First-principles data

1. orthorhombic NaB$_{3}$CN$_{2}$ in Amm2: r2SCAN formation enthalpy -0.9 eV/atom
2. orthorhombic Ti$_{2}$V$_{4}$H$_{13}$ in Amm2: r2SCAN formation enthalpy -0.3 eV/atom
3. rhombohedral SnAsSe$_{3}$ in R3m: r2SCAN+rVV10 formation enthalpy -0.2 eV/atom
4. orthorhombic W$_{2}$HBr$_{5}$ in Ama2: r2SCAN+U+rVV10 formation enthalpy -0.4 eV/atom
5. beta-CsBiS$_{2}$: HSEsol formation enthalpy -0.8 eV/atom
6. monoclinic yttrium calcium oxoborate in Cm: r2SCAN formation enthalpy -3.2 eV/atom
7. monoclinic Ac$_{3}$SnS$_{3}$ in C2: r2SCAN+rVV10 formation enthalpy -2.0 eV/atom
8. rhombohedral Na$_{3}$BiZnS$_{4}$ in R3m: r2SCAN formation enthalpy -1.0 eV/atom
9. cubic NaRe$_{2}$O$_{6}$ in Fm$\bar{3}$m: r2SCAN formation enthalpy -1.8 eV/atom
10. cubic Sr$_{2}$CaTeO$_{6}$ in Fm$\bar{3}$m: r2SCAN formation enthalpy -2.6 eV/atom
11. trigonal (SCl$_{3}$)(SO$_{3}$Cl) in P3m1: r2SCAN+D4 formation enthalpy -0.7 eV/atom
12. tetragonal KNa$_{2}$CoO$_{4}$ in I$\bar{4}$2m: r2SCAN formation enthalpy -1.4 eV/atom
13. trigonal lutetium tellurate in P$\bar{3}$1c: HSE06 formation enthalpy -2.5 eV/atom
14. tetragonal Gd$_{2}$SnGe$_{2}$ in P4/mbm: r2SCAN formation enthalpy -0.8 eV/atom
15. trigonal Li$_{2}$Y$_{2}$CdTe$_{5}$ in P3m1: r2SCAN+rVV10 formation enthalpy -1.3 eV/atom
16. trigonal Mg$_{13}$Pb$_{6}$ in P$\bar{3}$m1: r2SCAN formation enthalpy -0.1 eV/atom
17. orthorhombic NdReB$_{2}$ in Pnma: PBE formation enthalpy -0.3 eV/atom
18. hexagonal zirconium monocarbide in P6$_{3}$/mmc: r2SCAN formation enthalpy -0.4 eV/atom [lab value: ZrC (B1, Fm-3m): formation enthalpy = -196.6 kJ/mol (298 K)]
19. monoclinic Cs$_{2}$Li$_{2}$Hg$_{3}$S$_{5}$ in Cm: r2SCAN+rVV10 formation enthalpy -0.9 eV/atom
20. cubic Y$_{3}$Al in Pm$\bar{3}$m: r2SCAN formation enthalpy -0.2 eV/atom
21. monoclinic KLu$_{2}$InTe$_{4}$ in C2/m: HSEsol formation enthalpy -1.3 eV/atom
22. orthorhombic Li$_{7}$Ca$_{2}$CuN$_{4}$ in Imm2: r2SCAN formation enthalpy -0.6 eV/atom
23. trigonal TiTaS$_{4}$ in P312: r2SCAN+rVV10 formation enthalpy -1.4 eV/atom
24. tetragonal SrAuAl$_{2}$Si in I4mm: r2SCAN formation enthalpy -0.6 eV/atom
25. KInO2 in R-3m: PBE formation enthalpy -1.6 eV/atom
26. triclinic SbC$_{2}$H$_{5}$Cl$_{2}$ in P$\bar{1}$: r2SCAN+rVV10 formation enthalpy -0.4 eV/atom
27. orthorhombic cobalt phosphosulfide in Pmn2$_{1}$: PBE formation enthalpy -0.6 eV/atom
28. UMgGa in P-62m: r2SCAN formation enthalpy -0.1 eV/atom
29. triclinic MnOsAl in P$\bar{1}$: r2SCAN formation enthalpy -0.4 eV/atom
30. tetragonal LiCu in P4/nmm: r2SCAN formation enthalpy 0.0 eV/atom
31. orthorhombic CoICl in Pna2$_{1}$: r2SCAN+U formation enthalpy -0.7 eV/atom
32. monoclinic TiV$_{2}$O$_{7}$ in P2$_{1}$/m: r2SCAN+rVV10 formation enthalpy -2.7 eV/atom